According to GGA-PBEsol, MoNb2Hf (P4/mmm) (shear strain of +1.5% between the [001] and [100] directions) has a DOS within ~0.2 eV of EF of 1.198 states/eV per atom, an average Fermi velocity of 4.267 10⁵ m/s, a strain energy Es of 0.501 meV/atom and a shear stress component of 0.555 GPa. According to GGA-PBEsol, MoRbF6 (R-3) has a DOS within ~0.2 eV of EF of 1.002 states/eV per atom, a near-EF spin polarization of 100 %, a Voigt–Reuss–Hill shear modulus of 5.75 GPa, a Young's modulus (Voigt–Reuss–Hill average) of 14.61 GPa, a C11 of 20.96 GPa and a C12 of 6.79 GPa. According to LDA, fcc Pb has a DOS within ~0.2 eV of EF of 0.480 states/eV per atom, an average Fermi velocity of 14.68 10⁵ m/s, a Voigt–Reuss–Hill shear modulus of 13.44 GPa, a Young's modulus (Voigt–Reuss–Hill average) of 37.19 GPa, a C11 of 62.25 GPa and a C12 of 48.76 GPa. Experiment gives Pb (Fm-3m) a shear modulus of 5.5 GPa (typical value), a Young's modulus of 15.7 GPa (polycrystal, rolled), a C11 of 49.66 GPa (fcc, single crystal, 296 K, adiabatic) and a C12 of 42.3 GPa (single crystal, 298 K, adiabatic). At the HSEsol level, Zn2AgAu2Sr (P-3m1) shows a DOS within ~0.2 eV of EF of 0.365 states/eV per atom. According to HSE, SnNi6Hf (P-6m2) has a DOS within ~0.2 eV of EF of 0.288 states/eV per atom. At the HSE level, Y2ZrP3 (I4/mmm) (+1% biaxial strain in the (001) plane) shows a DOS within ~0.2 eV of EF of 0.232 states/eV per atom, a strain energy Es of 3.453 meV/atom and a mean in-plane stress σ∥ (positive = tensile) of 2.626 GPa. At the r2SCAN-L level, WAlSe4 (Cmmm) shows a DOS within ~0.2 eV of EF of 0.688 states/eV per atom. According to HSE, Al3BN2Sb2 (Cm) has a DOS within ~0.2 eV of EF of 0.164 states/eV per atom. At the GGA-PBEsol level, half-Heusler BiPtEr (remark: doubtful) shows a DOS within ~0.2 eV of EF of 2.760 states/eV per atom. According to HSE, TaYN2 (P6_3/mmc) (lattice parameters set to ScTaN2 values) has a DOS within ~0.2 eV of EF of 0.018 states/eV per atom. According to r2SCAN+SOC, W2VZrN2 (Amm2) (lattice parameters set to ZrTiW2N2 values) has a DOS within ~0.2 eV of EF of 0.614 states/eV per atom. According to mBEEF, Ca2NiPtN (P4/mmm) has a DOS within ~0.2 eV of EF of 0.386 states/eV per atom. According to vdW-DF3-opt2, Cu4AuCa (F-43m) has a DOS within ~0.2 eV of EF of 0.479 states/eV per atom. At the HSE level, AlCoBa2 (R3m) (lattice parameters set to Ba2CoGa values) shows a DOS within ~0.2 eV of EF of 0.879 states/eV per atom and an average Fermi velocity of 2.713 10⁵ m/s. According to LDA, CuAsS (Pmn21) (on the lattice of NiAsS) has a DOS within ~0.2 eV of EF of 0.370 states/eV per atom. According to TPSS, orthorhombic RuB2 has a DOS within ~0.2 eV of EF of 0.206 states/eV per atom. At the rev-vdW-DF2 level, Al5CuTi2 (Cmmm) shows a DOS within ~0.2 eV of EF of 0.341 states/eV per atom. At the PBEsol+SOC level, SiC (P-4m2) shows a DOS within ~0.2 eV of EF of 0.241 states/eV per atom. At the HISS level, CuLaTe (P4/nmm) (lattice parameters set to LaAuTe values) shows a DOS within ~0.2 eV of EF of 0.133 states/eV per atom. At the r²SCAN level, Al2MoTi3 (P-3m1) shows a DOS within ~0.2 eV of EF of 0.395 states/eV per atom, an unscreened plasma energy averaged over polarisation directions of 1.553 eV, a basal-plane Drude plasma energy ħω_p of 1.592 eV, an ωp ∥ c of 1.474 eV, a ρ0λ averaged over transport directions of 44.06 10⁻¹⁶ Ω m² and a basal-plane ρλ of 42.39 10⁻¹⁶ Ω m². At the HSE03 level, W2NbHfC4 (Cmmm) (lattice parameters set to HfNbTi2C4 values) shows a DOS within ~0.2 eV of EF of 0.338 states/eV per atom. At the LDA level, B2 AlPd (Pm-3m) ((001) biaxial strain, ε = +1.2%) shows a DOS within ~0.2 eV of EF of 0.313 states/eV per atom and an average Fermi velocity of 10.46 10⁵ m/s. According to GGA-PBEsol, CuNi2Ta (I-4m2) (lattice parameters set to ZrNi2Cu values) has a DOS within ~0.2 eV of EF of 0.961 states/eV per atom, an average Fermi velocity of 1.938 10⁵ m/s, a max. atomic spin moment ms of 0.000 Bohr magnetons, an unscreened plasma energy averaged over polarisation directions of 3.736 eV, a basal-plane Drude plasma energy ħω_p of 4.411 eV and a ρ0λ averaged over transport directions of 10.43 10⁻¹⁶ Ω m². At the GGA-PBEsol level, TlSr (Pm-3m) shows a DOS within ~0.2 eV of EF of 0.586 states/eV per atom and an average Fermi velocity of 7.577 10⁵ m/s.